DFT results

Ga_Si at the a-Ti0.33(Si,Ge)0.67/Si0.5Ge0.5 contact (sample 4, plane 3, site 2, neighbours: 1 Ge, 3 Si)
functional: a tunnelling model on HSE06 (VASP, unrelaxed, k points: 2)
log10(ρc [Ω·cm²]): -9.19

arsenic dopant on germanium site 17 (surrounded by 5 Ti, 1 Ge and 3 Si) in an amorphous Ti0.50(Si,Ge)0.50 contact layer on Si0.5Ge0.5 (wide sample 3)
functional: a tunnelling model on r2SCAN (VASP, unrelaxed)
log10(ρc [Ω·cm²]): -8.99

wide sample 1 of the contact of amorphous Ti0.50Si0.50 on silicon with Si replaced by B at plane 5, site 8 (4 Si neighbours)
functional: a tunnelling model on r2SCAN (our DFT code, on VASP's structure)
log10(ρc [Ω·cm²]): -9.08

Si-site In at the junction of amorphous Ti0.50Si0.50 with Si (sample no. 25, layer 1, site no. 2, local environment: 1 Ti, 3 Si)
functional: a tunnelling model on r2SCAN (VASP, relaxed, spin orbit: False)
log10(ρc [Ω·cm²]): -8.78

Si-site Sb at the junction of amorphous Ti0.50Si0.50 with Si (sample no. 23, layer 2, site no. 4, local environment: 2 Ti, 3 Si)
functional: a tunnelling model on r2SCAN (VASP, relaxed)
log10(ρc [Ω·cm²]): -9.34

Si-site Sb at the junction of amorphous Ni0.50Si0.50 with Si (sample no. 4, layer 1, site no. 1, local environment: 1 Ni, 3 Si)
functional: a tunnelling model on r2SCAN (VASP, relaxed)
log10(ρc [Ω·cm²]): -9.06

Ga for Si in the film (site 8, with 7 Ti and 2 Si as neighbours) at a contact of amorphous Ti0.50Si0.50 on Si, sample 15
functional: a tunnelling model on r2SCAN (our DFT code, on VASP's structure)
log10(ρc [Ω·cm²]): -8.96

wide sample 9 of an amorphous Ti0.50(Si,Ge)0.50 contact on Si0.5Ge0.5 with In in place of Si at site 2 of atomic layer 1 (neighboring atoms: 1 Ti, 1 Ge and 3 Si)
functional: a tunnelling model on r2SCAN (VASP, relaxed)
log10(ρc [Ω·cm²]): -9.17

P-doped a-Ti0.50Si0.50/Si contact (sample 11, dopant on Si site 1 in plane 4, with 4 Si neighbors)
functional: a tunnelling model on r2SCAN (VASP, relaxed)
log10(ρc [Ω·cm²]): -9.45

Al-doped a-Ti0.33Si0.67/Si contact (sample 2, dopant on Si site 1 in plane 3, with 4 Si neighbors)
functional: a tunnelling model on r2SCAN (VASP, relaxed)
log10(ρc [Ω·cm²]): -9.34

Se for Ge in plane 1 (site 7, with 3 Ti, 2 Ge and 1 Si as neighbours) at a contact of amorphous Ti0.50(Si,Ge)0.50 on Si0.5Ge0.5, wide sample 3
functional: a tunnelling model on r2SCAN (VASP, unrelaxed)
log10(ρc [Ω·cm²]): -9.09

wide sample 3 of the S-doped a-Ti0.50(Si,Ge)0.50/Si0.5Ge0.5 junction (dopant in place of Ge at film site 8, 4 Ti + 2 Ge coordination)
functional: a tunnelling model on HSE06 + SOC
log10(ρc [Ω·cm²]): -8.81

Sb for Ge in plane 4 (site 3, with 1 Ge and 3 Si as neighbours) at a contact of amorphous Ti0.50(Si,Ge)0.50 on Si0.5Ge0.5, sample 8
functional: a tunnelling model on r2SCAN (VASP, relaxed, spin orbit: False)
log10(ρc [Ω·cm²]): -9.48

Si-site As at the junction of amorphous Ti0.50Si0.50 with Si (sample no. 26, layer 2, site no. 2, local environment: 1 Ti, 4 Si)
functional: a tunnelling model on r2SCAN (our DFT code, on VASP's structure)
log10(ρc [Ω·cm²]): -9.39

Se-doped a-Co0.50Si0.50/Si contact (sample 2, dopant on Si site 1 in plane 2, with 4 Si neighbors)
functional: a tunnelling model on HSE06 + SOC
log10(ρc [Ω·cm²]): -9.33

carbon dopant on germanium site 17 (surrounded by 5 Ti, 1 Ge and 3 Si) in an amorphous Ti0.50(Si,Ge)0.50 contact layer on Si0.5Ge0.5 (wide sample 3)
functional: a tunnelling model on HSE06 + SOC
log10(ρc [Ω·cm²]): -8.79

B substituting for Ge in the film of an amorphous Ti0.50(Si,Ge)0.50 contact on Si0.5Ge0.5 (site 3, 5 Ti and 2 Ge neighbors, sample 3)
functional: a tunnelling model on HSE06 + SOC
log10(ρc [Ω·cm²]): -8.74

wide sample 8 of the Si/amorphous Ti0.50Si0.50 junction with Si replaced by S at site 2 of the film (coordination shell of 5 Ti and 1 Si)
functional: a tunnelling model on r2SCAN (VASP, relaxed, k points: 3)
log10(ρc [Ω·cm²]): -9.13

P in a void of the film (site 3, with 5 Pt and 3 Si as neighbours) at a contact of amorphous Pt0.50Si0.50 on Si, sample 3
functional: a tunnelling model on r2SCAN (VASP, unrelaxed)
log10(ρc [Ω·cm²]): -8.82

B-doped a-Hf0.50Si0.50/Si contact (sample 1, dopant on Si site 2 in plane 2, with 4 Si neighbors)
functional: a tunnelling model on r2SCAN (VASP, relaxed, spin orbit: False)
log10(ρc [Ω·cm²]): -9.16

a-Ti0.50Ge0.50/Ge contact sample #2 with Ge-site S in the film (site #7, neighbors 4 × Ti, 1 × Ge)
functional: a tunnelling model on r2SCAN (VASP, relaxed)
log10(ρc [Ω·cm²]): -9.32

Se-doped a-Ti0.50Si0.50/Si contact (wide sample 1, dopant on Si site 8 in plane 3, coordination: 1 Ti + 4 Si)
functional: a tunnelling model on r2SCAN (VASP, relaxed)
log10(ρc [Ω·cm²]): -9.42